{"compound": "cubic BN", "space_group": "F-43m, #216", "system": "Mn on the B site (Mn(B)), charge -1, spin 5/2, about Td symmetry, nucleus: N with 3 B at 1.50 Å and 1 Mn at 1.86 Å, 1.86 Å from the atom with the most spin, mean of 4 alike", "method": "HSE06", "isotropic hyperfine parameter A_iso of ¹⁴N [MHz]": -0.63, "¹⁴N dipolar HFCC A_dip (A∥ = A_iso + 2A_dip) [MHz]": 0.75, "quadrupolar coupling constant C_Q for nitrogen-14 [MHz]": -2.74, "asymmetry parameter η": 0.00, "net spin within the atom's Voronoi cell [electrons]": 0.088, "atomic s spin population ρ_s (PAW sphere) [electrons]": -0.001}
{"compound": "wurtzite AlN", "system": "O on the N site adjacent to Sc on the Al site (O(N)–Sc(Al)), charge 0, spin 1/2, about C1 symmetry, nucleus: N with 4 Al at 1.87 to 1.90 Å, 3.57 Å from the atom with the most spin", "method": "HSE06", "isotropic hyperfine parameter A_iso of ¹⁴N [MHz]": 32.5, "¹⁴N dipolar HFCC A_dip (A∥ = A_iso + 2A_dip) [MHz]": 2.24, "net spin within the atom's Voronoi cell [electrons]": 0.060, "atomic s spin population ρ_s (PAW sphere) [electrons]": 0.010, "site-projected net spin of p character (PAW sphere) [electrons]": 0.028}
{"compound": "wurtzite GaN", "system": "Be on the Ga site (Be(Ga)), charge 0, spin 1/2, about C3v symmetry, nucleus: N with 3 Ga at 1.94 Å, with the most spin", "method": "HSE06", "isotropic hyperfine parameter A_iso of ¹⁴N [MHz]": 30.4, "¹⁴N dipolar HFCC A_dip (A∥ = A_iso + 2A_dip) [MHz]": 36.6, "quadrupolar coupling constant C_Q for nitrogen-14 [MHz]": 4.53, "asymmetry parameter η": 0.00, "net spin within the atom's Voronoi cell [electrons]": 0.798, "atomic s spin population ρ_s (PAW sphere) [electrons]": 0.021}
{"compound": "sinoite (Si2N2O)", "system": "B on the Si site adjacent to a N antisite on the O site (B(Si)–N(O)), charge -1, spin 1/2, about C1 symmetry, nucleus: N with 1 B at 1.60 Å and 2 Si at 1.71 Å, 2.52 Å from the atom with the most spin", "method": "PBEsol on HSE06 geometries", "isotropic hyperfine parameter A_iso of ¹⁴N [MHz]": 4.19, "¹⁴N dipolar HFCC A_dip (A∥ = A_iso + 2A_dip) [MHz]": 3.16, "quadrupolar coupling constant C_Q for nitrogen-14 [MHz]": -2.00, "net spin within the atom's Voronoi cell [electrons]": 0.059}
{"compound": "orthorhombic HfO2", "space_group": "Pca2_1, #29", "system": "N on the O site adjacent to N on the O site (N(O)–N(O)), charge +1, spin 1/2, on the O site with 3 Hf at a mean 2.10 Å and the O site with 3 Hf at a mean 2.10 Å, about C1 symmetry, nucleus: N with 1 N at 1.37 Å and 4 Hf at 2.17 to 2.90 Å, part of the defect, 1.37 Å from the atom with the most spin", "method": "DD-PBE0 on HSE06 geometries", "remark": "the electron may be partly the host's own", "isotropic hyperfine parameter A_iso of ¹⁴N [MHz]": 4.05, "¹⁴N dipolar HFCC A_dip (A∥ = A_iso + 2A_dip) [MHz]": 14.4, "net spin within the atom's Voronoi cell [electrons]": 0.282}